| Compound | System | Theory | Remark | Result |
|---|---|---|---|---|
| reaction AlH(acac)* → Al(acac)* + H* on Al/Co-terminated CoAl(110) | acac: acetylacetonate | rev-vdW-DF2 | this method missed its lab check | intrinsic activation energy of the surface step, from the adsorbed reactant 0.02 eV |
| reaction Pt(acac)* → Pt* + acac* on Pt(111) | acac: acetylacetonate | rev-vdW-DF2 | this method missed its lab check | intrinsic activation energy of the surface step, from the adsorbed reactant 0.83 eV |
| reaction SiCl* → Cl* + Si* on Ru/Si-terminated CsCl-type RuSi(110) | - | optB88-vdW//rev-vdW-DF2 | the same calculation in rev-vdW-DF2 missed its lab check | intrinsic activation energy of the surface step, from the adsorbed reactant 0.79 eV |
| AlH2(N(CH3)2)* → AlH2* + N(CH3)2* on the Al-terminated RuAl(100) surface | - | optB88-vdW//rev-vdW-DF2 | the same calculation in rev-vdW-DF2 missed its lab check | intrinsic activation energy of the surface step, from the adsorbed reactant 1.11 eV; transition-state energy relative to the gas-phase reactant -1.61 eV |